WC run on orthorhombic TaNb4N5 (space group Amm2, no. 38), +2.4% biaxial strain in the (010) plane finished: average DOS within approximately ±0.2 eV of the Fermi level = 0.083 states/eV per atom